{"compound": "alpha-Ti", "space_group": "P63/mmc", "system": "Ru on Ti's site", "method": "PBEsol", "remark": "this method missed its lab check", "lowest eigenvalue of the elastic dipole tensor (positive for lattice expansion) [eV]": -8.8, "middle principal value of the elastic dipole tensor P_ij (positive = expands the crystal) [eV]": -4.6, "largest principal value of the elastic dipole tensor (positive for lattice expansion) [eV]": 2.9}
{"compound": "4H-SiC", "system": "substitutional Ta impurity at the Si site, ground-state configuration in each charge state", "method": "DD-r²SCAN", "remark": "not checked against measurements", "minimum principal component of the elastic dipole tensor, charge state +1, Fermi level at the valence band maximum (positive for expansion) [eV]": 4.0, "intermediate principal component of the defect elastic dipole in charge state +1, Fermi energy at the valence-band maximum, positive for a defect that expands the host [eV]": 13.9, "elastic dipole tensor, max. principal value (q = +1, E_F at VBM, > 0 for expansion) [eV]": 13.9}
{"compound": "beta-Ga2O3", "system": "substitutional Hf impurity at the Ga site, ground-state configuration in each charge state", "method": "HSE06", "remark": "not checked against measurements", "minimum principal component of the elastic dipole tensor, charge state +1, Fermi level at the valence band maximum (positive for expansion) [eV]": 7.9, "intermediate principal component of the defect elastic dipole in charge state +1, Fermi energy at the valence-band maximum, positive for a defect that expands the host [eV]": 9.3, "elastic dipole tensor, max. principal value (q = +1, E_F at VBM, > 0 for expansion) [eV]": 10.3}
{"compound": "α-Al2O3", "system": "complex formed by a substitutional C impurity at the O site and an O vacancy, lowest-energy state along the hop path", "method": "PBEsol", "remark": "a rival form or path lies close; not checked against measurements", "minimum principal component of the elastic dipole tensor for q = 0 (positive = expansive) [eV]": 2.0, "intermediate principal elastic dipole component, charge 0 (sign convention: positive = expansive) [eV]": 16.4, "largest eigenvalue of the defect force-dipole tensor at charge 0 (positive when the defect expands the lattice) [eV]": 17.0}
{"compound": "C", "space_group": "Fd-3m, cubic", "system": "complex formed by an Al substitutional and an As substitutional, ground-state configuration in each charge state", "method": "HSE06", "remark": "the pair may not be bound", "minimum principal component of the elastic dipole tensor, charge state +1, Fermi level at the valence band maximum (positive for expansion) [eV]": 30.8, "intermediate principal component of the defect elastic dipole in charge state +1, Fermi energy at the valence-band maximum, positive for a defect that expands the host [eV]": 66.2, "elastic dipole tensor, max. principal value (q = +1, E_F at VBM, > 0 for expansion) [eV]": 66.2}
{"compound": "diamond cubic Si", "space_group": "Fd-3m, cubic", "system": "divacancy (V2), ground-state configuration in each charge state", "method": "HSE06", "remark": "the spin is unsure", "minimum principal component of the elastic dipole tensor for q = 0 (positive = expansive) [eV]": -41.7, "intermediate principal elastic dipole component, charge 0 (sign convention: positive = expansive) [eV]": -6.6, "largest eigenvalue of the defect force-dipole tensor at charge 0 (positive when the defect expands the lattice) [eV]": -4.0}
{"compound": "monoclinic ZrO2", "system": "substitutional Ir impurity at the Zr site, ground-state configuration in each charge state", "method": "DD-r²SCAN", "remark": "not checked against measurements", "minimum principal component of the elastic dipole tensor, charge state -1, Fermi level at the valence band maximum (positive for expansion) [eV]": -7.6, "intermediate principal component of the defect elastic dipole in charge state -1, Fermi energy at the valence-band maximum, positive for a defect that expands the host [eV]": 0.8, "elastic dipole tensor, max. principal value (q = -1, E_F at VBM, > 0 for expansion) [eV]": 6.3}
{"compound": "β-Si3N4", "system": "substitutional Ta impurity at the Si site, ground-state configuration in each charge state", "method": "r²SCAN", "remark": "the supercell may bias an open shell's anisotropy; not checked against measurements", "minimum principal component of the elastic dipole tensor for q = 0 (positive = expansive) [eV]": 9.0, "intermediate principal elastic dipole component, charge 0 (sign convention: positive = expansive) [eV]": 18.7, "largest eigenvalue of the defect force-dipole tensor at charge 0 (positive when the defect expands the lattice) [eV]": 23.1}
{"compound": "wurtzite GaN", "space_group": "P63mc", "system": "Hf on Ga's site, in its lowest form at each charge", "method": "DD-r²SCAN", "remark": "not checked against measurements", "minimum principal component of the elastic dipole tensor, charge state +1, Fermi level at the valence band maximum (positive for expansion) [eV]": 5.2, "intermediate principal component of the defect elastic dipole in charge state +1, Fermi energy at the valence-band maximum, positive for a defect that expands the host [eV]": 11.7, "elastic dipole tensor, max. principal value (q = +1, E_F at VBM, > 0 for expansion) [eV]": 11.7}
{"compound": "wurtzite ZnO", "space_group": "P63mc", "system": "Cu on Zn's site next to Li on Zn's site, in its lowest form at each charge", "method": "HSE06", "remark": "not checked against measurements", "minimum principal component of the elastic dipole tensor for q = 0 (positive = expansive) [eV]": -3.9, "intermediate principal elastic dipole component, charge 0 (sign convention: positive = expansive) [eV]": -3.8, "largest eigenvalue of the defect force-dipole tensor at charge 0 (positive when the defect expands the lattice) [eV]": -1.4}
{"compound": "hexagonal La2O3", "system": "Ru in an interstitial position, lowest-energy state along the hop path", "method": "PBEsol", "remark": "the supercell may bias an open shell's anisotropy; not checked against measurements", "minimum principal component of the elastic dipole tensor, charge state +1, Fermi level at the valence band maximum (positive for expansion) [eV]": -0.7, "intermediate principal component of the defect elastic dipole in charge state +1, Fermi energy at the valence-band maximum, positive for a defect that expands the host [eV]": 5.8, "elastic dipole tensor, max. principal value (q = +1, E_F at VBM, > 0 for expansion) [eV]": 11.4}
{"compound": "HfSiO4", "space_group": "I41/amd, tetragonal", "system": "complex formed by a Hf vacancy and H in an interstitial position, ground-state configuration in each charge state", "method": "DD-r²SCAN", "remark": "not checked against measurements", "minimum principal component of the elastic dipole tensor, charge state -1, Fermi level at the valence band maximum (positive for expansion) [eV]": -2.7, "intermediate principal component of the defect elastic dipole in charge state -1, Fermi energy at the valence-band maximum, positive for a defect that expands the host [eV]": 9.4, "elastic dipole tensor, max. principal value (q = -1, E_F at VBM, > 0 for expansion) [eV]": 13.8}
{"compound": "α-quartz SiO2", "system": "complex formed by a substitutional As impurity at the Si site and a substitutional F impurity at the O site, ground-state configuration in each charge state", "method": "HSE06", "remark": "not checked against measurements", "minimum principal component of the elastic dipole tensor for q = 0 (positive = expansive) [eV]": 1.0, "intermediate principal elastic dipole component, charge 0 (sign convention: positive = expansive) [eV]": 5.3, "largest eigenvalue of the defect force-dipole tensor at charge 0 (positive when the defect expands the lattice) [eV]": 8.9}
{"compound": "HfZrO4", "space_group": "Pc", "system": "Co on Hf's site, an ordered alloy, in its lowest form at each charge", "method": "DD-r²SCAN", "remark": "the supercell may bias an open shell's anisotropy; not checked against measurements", "minimum principal component of the elastic dipole tensor, charge state -1, Fermi level at the valence band maximum (positive for expansion) [eV]": -4.7, "intermediate principal component of the defect elastic dipole in charge state -1, Fermi energy at the valence-band maximum, positive for a defect that expands the host [eV]": -2.7, "elastic dipole tensor, max. principal value (q = -1, E_F at VBM, > 0 for expansion) [eV]": 3.2}
{"compound": "monoclinic HfO2", "space_group": "P21/c", "system": "vacancy of O next to a vacancy of O, in its lowest form at each charge", "method": "HSE06", "remark": "the supercell may bias an open shell's anisotropy; not checked against measurements", "minimum principal component of the elastic dipole tensor, charge state -1, Fermi level at the valence band maximum (positive for expansion) [eV]": -8.0, "intermediate principal component of the defect elastic dipole in charge state -1, Fermi energy at the valence-band maximum, positive for a defect that expands the host [eV]": -5.3, "elastic dipole tensor, max. principal value (q = -1, E_F at VBM, > 0 for expansion) [eV]": 2.5}
{"compound": "C54 TiSi2", "system": "substitutional Ag impurity at the Ti site", "method": "r²SCAN", "remark": "not checked against measurements", "lowest eigenvalue of the elastic dipole tensor (positive for lattice expansion) [eV]": 0.9, "middle principal value of the elastic dipole tensor P_ij (positive = expands the crystal) [eV]": 5.5, "largest principal value of the elastic dipole tensor (positive for lattice expansion) [eV]": 6.2}
{"compound": "zircon-type ZrSiO4", "system": "substitutional F impurity at the O site, ground-state configuration in each charge state", "method": "HSE06", "remark": "not checked against measurements", "minimum principal component of the elastic dipole tensor, charge state +1, Fermi level at the valence band maximum (positive for expansion) [eV]": -1.3, "intermediate principal component of the defect elastic dipole in charge state +1, Fermi energy at the valence-band maximum, positive for a defect that expands the host [eV]": 1.5, "elastic dipole tensor, max. principal value (q = +1, E_F at VBM, > 0 for expansion) [eV]": 5.0}
{"compound": "wurtzite AlN", "space_group": "P63mc, hexagonal", "system": "W in an interstitial position, lowest-energy state along the hop path", "method": "HSE06", "remark": "the supercell may bias an open shell's anisotropy; not checked against measurements", "minimum principal component of the elastic dipole tensor, charge state +2, Fermi level at the valence band maximum (positive for expansion) [eV]": 12.0, "intermediate principal component of the defect elastic dipole in charge state +2, Fermi energy at the valence-band maximum, positive for a defect that expands the host [eV]": 22.0, "elastic dipole tensor, max. principal value (q = +2, E_F at VBM, > 0 for expansion) [eV]": 27.3}
{"compound": "diamond-cubic Ge", "space_group": "Fd-3m", "system": "vacancy of Ge next to interstitial O, in its lowest form at each charge", "method": "DD-r²SCAN", "minimum principal component of the elastic dipole tensor, charge state -1, Fermi level at the valence band maximum (positive for expansion) [eV]": -12.7, "intermediate principal component of the defect elastic dipole in charge state -1, Fermi energy at the valence-band maximum, positive for a defect that expands the host [eV]": -5.1, "elastic dipole tensor, max. principal value (q = -1, E_F at VBM, > 0 for expansion) [eV]": 3.0}
{"compound": "InGaZnO4", "space_group": "P2/m", "system": "Mg on Zn's site next to interstitial O, with its cations ordered, in its lowest form at each charge", "method": "DD-r²SCAN", "remark": "not checked against measurements", "minimum principal component of the elastic dipole tensor, charge state -2, Fermi level at the valence band maximum (positive for expansion) [eV]": -2.1, "intermediate principal component of the defect elastic dipole in charge state -2, Fermi energy at the valence-band maximum, positive for a defect that expands the host [eV]": 10.7, "elastic dipole tensor, max. principal value (q = -2, E_F at VBM, > 0 for expansion) [eV]": 16.2}
{"compound": "theta-CuAl2", "system": "substitutional Ti impurity at the Cu site", "method": "RPBE", "remark": "not checked against measurements", "lowest eigenvalue of the elastic dipole tensor (positive for lattice expansion) [eV]": 6.4, "middle principal value of the elastic dipole tensor P_ij (positive = expands the crystal) [eV]": 6.4, "largest principal value of the elastic dipole tensor (positive for lattice expansion) [eV]": 6.5}
{"compound": "cubic Y2O3", "system": "Li in an interstitial position, lowest-energy state along the hop path", "method": "r²SCAN", "remark": "not checked against measurements", "minimum principal component of the elastic dipole tensor, charge state +1, Fermi level at the valence band maximum (positive for expansion) [eV]": 2.1, "intermediate principal component of the defect elastic dipole in charge state +1, Fermi energy at the valence-band maximum, positive for a defect that expands the host [eV]": 3.1, "elastic dipole tensor, max. principal value (q = +1, E_F at VBM, > 0 for expansion) [eV]": 5.2}
{"compound": "CaF2-type CoSi2", "system": "complex formed by a substitutional Pd impurity at the Co site and a Co vacancy, lowest-energy state along the hop path", "method": "PBEsol", "remark": "not checked against measurements", "lowest eigenvalue of the elastic dipole tensor (positive for lattice expansion) [eV]": 2.6, "middle principal value of the elastic dipole tensor P_ij (positive = expands the crystal) [eV]": 4.2, "largest principal value of the elastic dipole tensor (positive for lattice expansion) [eV]": 4.6}
{"compound": "face-centered cubic Rh", "system": "Ge-vacancy complex, lowest-energy state along the hop path", "method": "RPBE", "remark": "the same calculation in PBEsol missed its lab check", "lowest eigenvalue of the elastic dipole tensor (positive for lattice expansion) [eV]": -6.8, "middle principal value of the elastic dipole tensor P_ij (positive = expands the crystal) [eV]": -6.4, "largest principal value of the elastic dipole tensor (positive for lattice expansion) [eV]": -6.2}